Compound & System & Functional & Remark & Result \\
\hline
Co substituting for Al at the NiAl(110)/Si-terminated 3C-SiC(111) coincidence interface & interfacial solute density of one atom per 1.16 nm², 10:14 surface cells in coincidence at 10.9°, SiC side strained by 1.4% and -0.6% & DFT-PBEsol & the same calculation in r2SCAN missed its lab check; an idealized interface, with no sites tried inside the SiC; includes a transfer of charge that parted faces wouldn't have & Rice-Wang embrittlement energy per solute atom, signed negative for embrittlers and positive for cohesion enhancers, solute ending up on the SiC fracture surface 1.60 eV \\
W substituting for Al at the coincidence interface of NiAl(110) with bcc Ta(110) & one solute atom per 0.70 nm², matched at 2:3 surface cells, rotated by 0°, Ta strained by 0.1% and 0.1% & DFT-PBEsol & the same calculation in r2SCAN missed its lab check; an idealized interface, with no sites tried inside the Ta; the conductor would break within itself first & Rice-Wang embrittlement energy per solute atom, signed negative for embrittlers and positive for cohesion enhancers, solute ending up on the NiAl fracture surface 0.19 eV \\
S at the coincidence interface of Ru(0001) with N-terminated TiN(111) & one solute atom per 1.01 nm², matched at 16:13 surface cells, rotated by 13.9°, TiN strained by 0.3% and 0.3% & DFT-PBEsol & the same calculation in r2SCAN missed its lab check; an idealized interface, with no sites tried inside the TiN & change in Griffith work of interfacial separation per solute atom (Rice-Wang, negative if embrittling), solute on the ruthenium fracture surface -2.84 eV \\
tantalum substituting for aluminum at the (211) twin boundary in θ-CuAl$_2$ & solute coverage of one atom per 0.74 nm² & RPBE & not checked against measurements & change in ideal work of separation per segregant atom, Rice-Wang thermodynamic model, segregant at its most favourable site on either fracture surface (negative if embrittling) 0.56 eV \\
Ti at the Rh(111)/TiN(001) coincidence interface & interfacial solute density of one atom per 1.00 nm², 16:11 surface cells in coincidence at 4.3°, TiN side strained by 2.4% and -0.8% & DFT (r2SCAN) & this method missed its lab check; an idealized interface, with no sites tried inside the TiN; the host has moments that may be an artifact & Rice-Wang embrittlement energy per solute atom, signed negative for embrittlers and positive for cohesion enhancers, solute ending up on the TiN fracture surface 4.89 eV; areal change in work of separation caused by the solute (negative if embrittling), solute on the TiN fracture surface 0.78 J m-2 \\
Mg-segregated Ru(0001)/TaN(0001) coincidence interface, with TaN in the WC prototype and N-terminated & interfacial solute density of one atom per 1.01 nm², 16:13 surface cells in coincidence at 13.9°, TaN side strained by 2.2% and 2.2% & DFT (r2SCAN) & this method missed its lab check; an idealized interface, with no sites tried inside the TaN; the fracture surfaces are metastable & change in Griffith work of interfacial separation per solute atom (Rice-Wang, negative if embrittling), solute on the ruthenium fracture surface 0.59 eV; change in the Griffith work of interfacial separation due to the solute (solute on the Ru fracture surface) 0.09 J m-2 \\
As segregant at the coincidence interface between Cu(111) and β-Si$_3$N$_4$(0001) & interfacial solute density of one atom per 0.50 nm², 9:1 surface cells in coincidence at 0°, Si$_3$N$_4$ side strained by -0.3% and -0.3% & DFT-PBEsol & the same calculation in r2SCAN missed its lab check; an idealized interface, with no sites tried inside the Si3N4; the conductor would break within itself first; the fracture surfaces are metastable; holds only for this coverage, as the guest rebuilds the face; includes a transfer of charge that parted faces wouldn't have & Rice-Wang embrittlement energy per solute atom, signed negative for embrittlers and positive for cohesion enhancers, solute ending up on the Si$_3$N$_4$ fracture surface -0.05 eV \\
Ta substituting for Co at the coincidence interface of Si-terminated CoSi2(111) with Ta-terminated WC-type TaN(0001) & interfacial solute density of one atom per 0.86 nm², 7:12 surface cells in coincidence at 10.9°, TaN side strained by -2.2% and -2.2% & DFT (r2SCAN) & this method missed its lab check; an idealized interface, with no sites tried inside the TaN; the conductor would break within itself first & Rice-Wang embrittlement energy per solute atom, signed negative for embrittlers and positive for cohesion enhancers, solute ending up on the CoSi$_2$ fracture surface 0.66 eV; areal change in work of separation caused by the solute (negative if embrittling), solute on the CoSi$_2$ fracture surface 0.12 J m-2 \\
Mn substituting for Si at the Σ5 (310)[001] symmetric tilt grain boundary in fluorite CoSi$_2$ & solute coverage of one atom per 0.89 nm² & RPBE & not checked against measurements; the fracture surfaces are metastable; the host has moments that may be an artifact & change in Griffith work of interfacial separation per solute atom (Rice-Wang, negative if embrittling), solute kept at the site where cleavage finds it -0.05 eV \\
Cu-doped Σ11 (113)[1$\bar{1}$0] symmetric tilt grain boundary in bcc Mo & solute coverage of one atom per 0.99 nm² & RPBE & only its sign in r2SCAN was checked against measurements & change in ideal work of separation per segregant atom, Rice-Wang thermodynamic model, segregant at its most favourable site on either fracture surface (negative if embrittling) -0.58 eV \\
Ir(111)/bcc Ta(110) CSL heterointerface containing Cu & one impurity atom per 0.77 nm², near-coincidence match of 6:5 surface cells, in-plane rotation 19.5°, misfit accommodated by straining the tantalum 0.8% and -1.3% & RPBE & the same calculation in r2SCAN missed its lab check; an idealized interface, with no sites tried inside the Ta; the conductor would break within itself first & change in Griffith work of interfacial separation per solute atom (Rice-Wang, negative if embrittling), solute on the iridium fracture surface -0.21 eV \\
Sn solute atom at the Σ3 (111) symmetric tilt grain boundary about [1$\bar{1}$0] in fcc Rh & solute coverage of one atom per 0.75 nm² & DFT (r2SCAN) & only its sign was checked against measurements; the host has moments that may be an artifact & change in ideal work of separation per segregant atom, Rice-Wang thermodynamic model, segregant at its most favourable site on either fracture surface (negative if embrittling) -1.30 eV; change in work of separation per area, solute in the most favourable surface site on either side of the fracture -0.28 J m-2 \\
palladium at the coincidence-lattice interface between Cu(111) and the Al-terminated (0001) face of wurtzite-structure AlN & interfacial solute density of one atom per 0.72 nm², 13:9 surface cells in coincidence at 13.9°, AlN side strained by -2.2% and -2.2% & DFT-PBEsol & the same calculation in r2SCAN missed its lab check; an idealized interface, with no sites tried inside the AlN; the conductor would break within itself first & change in Griffith work of interfacial separation per solute atom (Rice-Wang, negative if embrittling), solute on the copper fracture surface 0.25 eV \\
Pd at the coincidence boundary between Mo (110) and Ru (0001) & one impurity atom per 1.05 nm², near-coincidence match of 15:16 surface cells, in-plane rotation 24.7°, misfit accommodated by straining the ruthenium 3% and 0.9% & DFT-PBEsol & the same calculation in r2SCAN missed its lab check; an idealized interface, with no sites tried inside the Ru & change in Griffith work of interfacial separation per solute atom (Rice-Wang, negative if embrittling), solute on the ruthenium fracture surface 0.20 eV \\
Mn at the coincidence interface of Ir(111) with Ta-terminated WC-type TaN(0001) & one solute atom per 1.02 nm², matched at 16:13 surface cells, rotated by 13.9°, TaN strained by 2.7% and 2.7% & RPBE & the same calculation in r2SCAN missed its lab check; an idealized interface, with no sites tried inside the TaN; the conductor would break within itself first & change in Griffith work of interfacial separation per solute atom (Rice-Wang, negative if embrittling), solute on the iridium fracture surface -0.01 eV \\
Cu substituting for Ni at the Σ5 (310)[001] symmetric tilt grain boundary in fluorite NiSi2 & one solute atom per 0.92 nm² & DFT-PBEsol & not checked against measurements; the fracture surfaces are metastable; the cut leaves faces that lie above the crystal's plain ones & change in Griffith work of interfacial separation per solute atom (Rice-Wang, negative if embrittling), solute kept at the site where cleavage finds it 0.11 eV \\
S at the coincidence interface of Cu(111) with W(110) & one solute atom per 1.11 nm², matched at 10:8 surface cells, rotated by 5.3°, W strained by -0.3% and -2.3% & DFT (r2SCAN) & this method missed its lab check; an idealized interface, with no sites tried inside the W; the conductor would break within itself first & change in Griffith work of interfacial separation per solute atom (Rice-Wang, negative if embrittling), solute on the tungsten fracture surface -3.37 eV; change in the Griffith work of interfacial separation due to the solute (solute on the W fracture surface) -0.49 J m-2 \\
W at the coincidence boundary between Cu (111) and Ti (0001) & one impurity atom per 0.66 nm², near-coincidence match of 4:3 surface cells, in-plane rotation 30°, misfit accommodated by straining the titanium -0.6% and -0.6% & DFT-PBEsol & the same calculation in r2SCAN missed its lab check; an idealized interface, with no sites tried inside the Ti; the conductor would break within itself first & change in Griffith work of interfacial separation per solute atom (Rice-Wang, negative if embrittling), solute on the titanium fracture surface 1.27 eV \\
W at the Σ13 (431)[-111] symmetric tilt grain boundary in fcc Cu & one solute atom per 0.98 nm² & RPBE & only its sign in r2SCAN was checked against measurements & change in Griffith work of interfacial separation per solute atom (Rice-Wang, negative if embrittling), solute kept at the site where cleavage finds it 0.88 eV \\
gallium impurity at the (11$\bar{2}$1)[1$\bar{1}$00] symmetric tilt boundary in hexagonal close-packed ruthenium & solute coverage of one atom per 0.84 nm² & DFT (r2SCAN) & only its sign was checked against measurements; the host has moments that may be an artifact & change in ideal work of separation per segregant atom, Rice-Wang thermodynamic model, segregant at its most favourable site on either fracture surface (negative if embrittling) -1.38 eV; change in work of separation per area, solute in the most favourable surface site on either side of the fracture -0.26 J m-2 \\
TiSi$_2$ (Strukturbericht C54), (131) twin boundary, Ta on Ti site & solute coverage of one atom per 0.73 nm², a < b < c setting & DFT (r2SCAN) & not checked against measurements & change in Griffith work of interfacial separation per solute atom (Rice-Wang, negative if embrittling), solute kept at the site where cleavage finds it 0.64 eV; segregation-induced change in ideal work of fracture per unit area, solute staying at its as-cleaved site 0.14 J m-2; surface segregation energy from a substitutional site in bulk TiSi$_2$, solute left at its as-cleaved site (negative if bound) 0.71 eV \\
Cu at the CSL interface of Mo(110) with two graphene layers & one solute atom in 1.12 nm², cells matched 16:22 at the surfaces, in-plane twist 6.2°, graphene strains -0.1% and -2.6% & rev-vdW-DF2 & the same calculation in r2SCAN missed its lab check; an idealized interface, with no sites tried inside the graphene & per-solute change in Griffith work of fracture with the solute retained on the graphene surface (Rice-Wang theory, negative if embrittling) 3.07 eV \\
O substituting for N at the Σ7 (21-30) twin boundary in WC-type TaN & solute coverage of one atom per 0.90 nm² & RPBE & not checked against measurements; the cut leaves faces that lie above the crystal's plain ones & change in ideal work of separation per segregant atom, Rice-Wang thermodynamic model, segregant at its most favourable site on either fracture surface (negative if embrittling) -0.80 eV \\
tungsten substituting for copper at the coincidence interface between Al-terminated θ-CuAl$_2$(001) and Ta-terminated WC-type TaN(0001) & interfacial solute density of one atom per 1.08 nm², 3:15 surface cells in coincidence at 15°, TaN side strained by 0.1% and -3.7% & RPBE & the same calculation in r2SCAN missed its lab check; an idealized interface, with no sites tried inside the TaN; may depend strongly on the coverage; the conductor would break within itself first; the fracture surfaces are metastable & Rice-Wang embrittlement energy per solute atom, signed negative for embrittlers and positive for cohesion enhancers, solute ending up on the CuAl$_2$ fracture surface -0.36 eV \\
Mn at the Rh(111)/TaN(0001) coincidence interface with N-terminated WC-type TaN & interfacial solute density of one atom per 1.00 nm², 16:13 surface cells in coincidence at 13.9°, TaN side strained by 1.5% and 1.5% & DFT-PBEsol & the same calculation in r2SCAN missed its lab check; an idealized interface, with no sites tried inside the TaN; the fracture surfaces are metastable & change in Griffith work of interfacial separation per solute atom (Rice-Wang, negative if embrittling), solute on the rhodium fracture surface 0.54 eV \\
interstitial N at the coincidence interface of tetragonal MoSi2(110) with TiN(001) & one solute atom per 1.06 nm², matched at 6:12 surface cells, rotated by 1.7°, TiN strained by 2.7% and -3.8% & DFT (r2SCAN) & this method missed its lab check; an idealized interface, with no sites tried inside the TiN & Rice-Wang embrittlement energy per solute atom, signed negative for embrittlers and positive for cohesion enhancers, solute ending up on the TiN fracture surface 1.97 eV; areal change in work of separation caused by the solute (negative if embrittling), solute on the TiN fracture surface 0.30 J m-2 \\
B interstitial at the coincidence-lattice interface between C54 TiSi$_2$(001) and N-terminated TiN(111) & 1 solute atom/1.38 nm², supercell matching 7:19 surface cells, rotation θ = 4.2°, ε(TiN) = -3.1%, -3.6%, with a < b < c & DFT-PBEsol & the same calculation in r2SCAN missed its lab check; an idealized interface, with no sites tried inside the TiN; may depend strongly on the coverage; the conductor would break within itself first; the fracture surfaces are metastable & Rice-Wang embrittlement energy per solute atom, signed negative for embrittlers and positive for cohesion enhancers, solute ending up on the TiSi$_2$ fracture surface -0.08 eV \\
B at the coincidence boundary between Rh (111) and Ti (0001) & one impurity atom per 1.00 nm², near-coincidence match of 16:13 surface cells, in-plane rotation 13.9°, misfit accommodated by straining the titanium 1.6% and 1.6% & DFT-PBEsol & the same calculation in r2SCAN missed its lab check; an idealized interface, with no sites tried inside the Ti; a lower structure may exist; a lower, rearranged form on a fracture surface isn't counted; the conductor would break within itself first & change in Griffith work of interfacial separation per solute atom (Rice-Wang, negative if embrittling), solute on the titanium fracture surface 0.93 eV \\
nitrogen segregated at the Cu(001)∥TiN(001) coincidence interface & interfacial solute density of one atom per 0.83 nm², 13:9 surface cells in coincidence at 33.7°, TiN side strained by 1.5% and 1.5% & DFT (r2SCAN) & this method missed its lab check; an idealized interface, with no sites tried inside the TiN & change in Griffith work of interfacial separation per solute atom (Rice-Wang, negative if embrittling), solute on the copper fracture surface -0.48 eV; change in the Griffith work of interfacial separation due to the solute (solute on the Cu fracture surface) -0.09 J m-2 \\
O-for-N substitution at the Σ = 5 (310)[001] symmetric tilt GB in rock-salt-structured TiN & solute coverage of one atom per 0.57 nm² & DFT-PBEsol & not checked against measurements & change in ideal work of separation per segregant atom, Rice-Wang thermodynamic model, segregant at its most favourable site on either fracture surface (negative if embrittling) -0.18 eV \\
Ag substituting for Rh at the Σ3 (111)[1$\bar{1}$0] symmetric tilt grain boundary in RhAl with the CsCl structure & solute coverage of one atom per 0.61 nm² & DFT (r2SCAN) & not checked against measurements; the fracture surfaces are metastable & change in ideal work of separation per segregant atom, Rice-Wang thermodynamic model, segregant at its most favourable site on either fracture surface (negative if embrittling) -1.70 eV; change in work of separation per area, solute in the most favourable surface site on either side of the fracture -0.44 J m-2; FS segregation energy of the solute from a substitutional site in bulk RhAl, minimum-energy site on either fracture surface (negative = bound) -2.99 eV \\
Mn replacing Ti at the bcc Ta(110)/C54 TiSi$_2$(001) coincidence interface & 1.18 nm² of interface per impurity atom, 6:15 surface cell coincidence, in-plane misorientation 10.7°, Ta slab strained by 1.6% and 0.2%, a axis shortest and c axis longest & DFT (r2SCAN) & this method missed its lab check; an idealized interface, with no sites tried inside the Ta; the conductor would break within itself first & change in Griffith work of interfacial separation per solute atom (Rice-Wang, negative if embrittling), solute on the tantalum fracture surface 0.97 eV; change in the Griffith work of interfacial separation due to the solute (solute on the Ta fracture surface) 0.13 J m-2 \\